Simulation summary

Formula  Symmetry  System  Functional  Remark  Result
Sr2LaRh  R3m  -  DFT-PBEsol  -  frequency of the lowest Γ-point optical mode (negative values denote imaginary frequencies) 32.01 cm⁻¹
Co3PtPd  R3m  (11-20) surface, 5.3 Å film  optPBE-vdW  -  computed band gap 0.0 eV
molybdenum dioxide  -  (111) thin film, thickness ≈ 8 Å, S substituted for the outermost O  DFT (r2SCAN)  doubtful: the cell isn't fully relaxed  net magnetic moment μ 0.7 μB/atom
HfTe₄  P4/mcc  (110) surface, 9.2 Å thick  DFT-PBEsol  -  γ_surf 0.2 J/m²
BGaPSb  Cm  Ge substitutional on P (GeP) (next to 1 B), substituted fraction x = 1/6  r2SCAN+SOC  -  DOS near EF (about ±0.4 eV) 0.112 states/eV per atom
AuRh₃Y₄  P4/mmm  Hf substitutional on Y (HfY) (13-fold site), substituted fraction x = 1/16  DFT-PBEsol  -  ΔE_sub 0.3 eV
alpha-tungsten(VI) oxide  P4/ncc  Er substitutional on W (ErW), 12.5% Er-doped  DFT-PBEsol  -  computed gap between the highest occupied and lowest unoccupied levels 0.000 eV
Ba₃Bi₂Li₃Sb  P-62m  -  BEEF-vdW  -  hole effective mass mh* harmonically averaged over directions 0.195 m₀
Fe6CoPt2Ni  P4mm  -  hybrid DFT (HSE06)  -  DOS near EF (about ±0.2 eV) 0.360 states/eV per atom; near-EF spin polarization -43.05 %; largest atomic spin magnetic moment 3.514 μB
BaPd₂SbSn  P2₁/m  -  DFT-PBEsol  -  bulk modulus K 82 GPa
Cu₇Sn  Fm-3m  neutral Cu on the Sn site (CuSn), 32-atom host supercell, Sn-rich regime  BLYP  doubtful: it includes the strain energy of another functional's geometry  formation energy -1.8 eV
GeSe₄Sn  P-42c  -  hybrid DFT (HSE06)  -  computed largest spacing between adjacent energy levels near the Fermi level 1.498 eV; computed gap between the highest occupied and lowest unoccupied levels 1.498 eV
Bi₂CoHf₄  I4/mcm  (101) surface, 11.5 Å thick  hybrid DFT (HSE06)  -  DOS near EF (about ±0.2 eV) 0.531 states/eV per atom
Ag₂In₅Sn  Cm  (010) surface, 6.4 Å thick  HSEsol  doubtful  work function 4.2 eV
Mo5Al3  C2/c  Ti substituting for Mo (14-fold site), 1 in 20  DFT-PBEsol  -  cell parameter a 11.04 angstrom; b 9.875 angstrom; lattice constant c 4.939 angstrom; ⟨d⟩ from the doped site to its 14 NNs 2.828 angstrom; change in cell volume per atom 0.060 %
Al₃As₇GaIn₃  Imm2  neutral As vacancy defect (VAs) (site 2 of 7), vs. pure elements, 28 atoms/cell  optB88-vdW  doubtful: it includes the strain energy of another functional's geometry  formation energy 3.3 eV